First-principles data

1. otherwise H-terminated 4H-SiC(0001̄) with bilayer steps, reaction Br* + H* → HBr(g) (recombinative desorption) at an atom of a step's edge and a top atom bonded to it (Si-Br and C-H), 2.62 nm² simulation cell: transition-state theory on rev-vdW-DF2//r2SCAN+rVV10 (remark: r2SCAN+rVV10 missed its lab check on barriers; the products lie above the transition state; the saddle may be that of another motion) log k (base 10, s⁻¹), 1100 °C 2.6, log k (base 10, s⁻¹), 1350 °C 4.6, log k (base 10, s⁻¹), 1600 °C 6.0
2. gas-phase reaction SbMe2(NCO) → SbMe2 + NCO: a collision-limit estimate on CCSD(T)//PBE0-D3(BJ) (remark: not checked against measurements) log10 of the upper-bound first-order rate constant (s⁻¹) in the high-pressure limit at 200 °C -19.4, log10 of the upper-bound first-order rate constant (s⁻¹) in the high-pressure limit at 300 °C -12.8, log10 of the upper-bound first-order rate constant (s⁻¹) in the high-pressure limit at 400 °C -8.2
3. amorphous In-Ga-Zn oxide (In:Ga:Zn = 1:3:2), In atom (bonded to 6 O; to 5 O without the defect; 3.59 Å from the defect) at an O vacancy (charge +2; the missing O was bonded to 2 In, 1 Ga and 1 Zn; nearest metals In at 2.1 Å, Ga at 2.2 Å, Zn at 2.5 Å, Zn at 3.6 Å and In at 3.6 Å): LAK on r2SCAN geometries (remark: such values missed their lab check, which had only other elements; a learned potential made the glass) ¹¹⁵In quadrupole coupling C_Q (eQV_zz/h) -299 MHz
4. lone Mo adatom on the Ga-alloyed Co(0001) surface, with Ga in 25% of top-layer sites: RPBE (remark: not checked against measurements; the added element's arrangement is assumed) hopping barrier along the easiest diffusion direction 0.894 eV, surface exchange barrier 1.257 eV
5. gas-phase dissociative ionization e⁻ + InMe(OH)2 → In(OH)2 + CH3⁺ + 2 e⁻: CCSD(T)//ωB97X-D3(BJ) (remark: not checked against measurements) thermodynamic energy threshold E_thr at 0 K 12.50 eV
6. 180° ferroelectric domain wall parallel to (010) in the polar orthorhombic (Pca2_1) phase of Hf₀.₈₇₅Ce₀.₁₂₅O₂, tetragonal distortion of equal sign in both domains, polar layers at the same height, 1 random configuration, cell size 216 sites: HSE06 on r2SCAN+rVV10 geometries (remark: not checked against measurements) domain wall energy 265 mJ/m², mean barrier for the wall to move one step, held flat (with oxygen staying in its cation tetrahedron) 38 mJ/m²
7. cristobalite-like GeSe2 (I-42d), interstitial C: HSE06 (remark: a lower state may be missing; a charge may not be stable; a further charge may be stable; this method missed its lab check) lowest stable charge state q -2 e
8. otherwise hydrogen-terminated Si(110) surface, band of the Si-H stretch of SiH bonded to three Si (one mode per cell) at the reacting site after the step Si2H6(g) → Si2H5* + H* (at two bonded surface atoms (bare Si and bare Si)), slab model with a cell area of 1.3 nm²: PBEsol (remark: not checked against measurements; the product may have lower forms; rough, from few k-points) IR intensity per cell summed over both in-plane directions 46 km/mol